First-principles data

Formula & Case & Theory & Remark & Result \\
\hline
ZnBr$_{2}$ (CdI$_{2}$ type) on ZrSe$_{2}$ as a parallel bilayer in the eclipsed AbC AbC stacking & bottom-up stacking notation, uppercase anions, strained into a commensurate 1×1 cell & HSE06 on r2SCAN+rVV10 geometries & not checked against measurements & valence band maximum relative to the vacuum above (at Γ) -6.044 eV; share of the valence band maximum on layer 1 from the bottom 100 %; share of the valence band maximum on layer 2 from the bottom 0.00 %; conduction band minimum relative to the vacuum above (at M) -4.952 eV; share of the conduction band minimum on layer 1 from the bottom 99 %; share of the conduction band minimum on layer 2 from the bottom 1 % \\
a bilayer of PtSSe (S-Pt-Se from the bottom) on PtSe2 in AbC BaC stacking & sites lettered from the bottom, anions in capitals, strained to a common lattice & r2SCAN+rVV10 & not checked against measurements & valence band maximum relative to the vacuum above (at 0.24 of the way from Γ to K) -5.122 eV; share of the valence band maximum on layer 1 from the bottom 59 %; share of the valence band maximum on layer 2 from the bottom 41 %; conduction band minimum relative to the vacuum above (at 0.50 of the way from Γ to M) -4.292 eV; share of the conduction band minimum on layer 1 from the bottom 29 %; share of the conduction band minimum on layer 2 from the bottom 71 % \\
ZrSSe (S-Zr-Se from the top) on HfSe$_{2}$ in the AbC AbC stacking & bottom-up stacking notation, uppercase anions, strained into a commensurate 1×1 cell & HSE06 on r2SCAN+rVV10 geometries & not checked against measurements & valence band maximum relative to the vacuum above (at Γ) -6.047 eV; share of the valence band maximum on layer 1 from the bottom 99 %; share of the valence band maximum on layer 2 from the bottom 1 %; conduction band minimum relative to the vacuum above (at M) -4.960 eV; share of the conduction band minimum on layer 1 from the bottom 5 %; share of the conduction band minimum on layer 2 from the bottom 95 % \\
antiparallel AbC AccA stacking of a GaSe-prototype AlSe layer on a ZrS$_{2}$ layer & bottom-up stacking notation, uppercase anions, strained into a commensurate 1×1 cell & r2SCAN+rVV10 & not checked against measurements & valence band maximum relative to the vacuum above (at 0.28 of the way from Γ to K) -6.051 eV; share of the valence band maximum on layer 1 from the bottom 9 %; share of the valence band maximum on layer 2 from the bottom 91 %; conduction band minimum relative to the vacuum above (at M) -5.178 eV; share of the conduction band minimum on layer 1 from the bottom 99 %; share of the conduction band minimum on layer 2 from the bottom 1 % \\
MoS$_{2}$ multilayer of 6 layers in the AbA BcB AbA CaC BcB CaC stacking order & anion positions in capital letters, lowest atomic plane first & optB86b-vdW & not checked against measurements & valence band maximum relative to the vacuum above -5.427 eV; conduction band minimum relative to the vacuum above -4.522 eV \\
bilayer ZnCl$_{2}$ in the CdI$_{2}$ structure, parallel, AbC BcA stacked & anion positions in capital letters, lowest atomic plane first & LDA & not checked against measurements & valence band maximum relative to the vacuum above -7.781 eV; conduction band minimum relative to the vacuum above -3.435 eV \\
bilayer of GaSe-type GaInS2 (S-In-Ga-S from the bottom) on ZrS2 in AbC BccB stacking & bottom-up stacking notation, uppercase anions, strained into a commensurate 1×1 cell & HSE06 on r2SCAN+rVV10 geometries & not checked against measurements & valence band maximum relative to the vacuum above (at 0.24 of the way from Γ to K) -6.578 eV; share of the valence band maximum on layer 1 from the bottom 24 %; share of the valence band maximum on layer 2 from the bottom 76 %; conduction band minimum relative to the vacuum above (at M) -4.649 eV; share of the conduction band minimum on layer 1 from the bottom 99 %; share of the conduction band minimum on layer 2 from the bottom 1 % \\
AbbA BaC-stacked SnSSe/GaSe heterobilayer with SnSSe on top, ordered Se-Sn-S from the bottom & bottom-up stacking notation, uppercase anions, strained into a commensurate 1×1 cell & r2SCAN+rVV10 & not checked against measurements & valence band maximum relative to the vacuum above (at 0.21 of the way from Γ to K) -6.319 eV; share of the valence band maximum on layer 1 from the bottom 89 %; share of the valence band maximum on layer 2 from the bottom 11 %; conduction band minimum relative to the vacuum above (at M) -5.421 eV; share of the conduction band minimum on layer 1 from the bottom 3 %; share of the conduction band minimum on layer 2 from the bottom 97 % \\
antiparallel bilayer of GaSe-type AlSe on GaSe in AbbA BaaB stacking & bottom-up stacking notation, uppercase anions, strained into a commensurate 1×1 cell & r2SCAN+rVV10 & not checked against measurements & valence band maximum relative to the vacuum above (at 0.18 of the way from Γ to K) -5.770 eV; share of the valence band maximum on layer 1 from the bottom 59 %; share of the valence band maximum on layer 2 from the bottom 41 %; conduction band minimum relative to the vacuum above (at M) -3.835 eV; share of the conduction band minimum on layer 1 from the bottom 12 %; share of the conduction band minimum on layer 2 from the bottom 88 % \\
α-In$_{2}$Se$_{3}$-prototype monolayer AlInS$_{2}$Se (top to bottom S-In-Se-Al-S) & relaxed from a polar start, tetrahedral metal below and octahedral metal above & PBEsol & not checked against measurements; another form is lower than the polar one & valence band maximum relative to the vacuum above -6.429 eV; conduction band minimum relative to the vacuum above -5.374 eV \\
an NbOI2-type monolayer of NbOClI (Cl and I on alternate bridges, with the metals paired across Cl) & relaxed from a polar start & r2SCAN+rVV10 & not checked against measurements & valence band maximum relative to the vacuum above (at X) -6.041 eV; conduction band minimum relative to the vacuum above (at Y) -5.015 eV \\
2D PbGeSSe sheet with the SnS prototype structure, Ge and Se on the upper face and Pb and S on the lower face & optimized from a polar starting geometry & HSE06 on r2SCAN+rVV10 geometries & not checked against measurements & valence band maximum relative to the vacuum above (at 0.89 of the way from Γ to X) -5.224 eV; conduction band minimum relative to the vacuum above (at 0.90 of the way from Γ to Y) -3.639 eV \\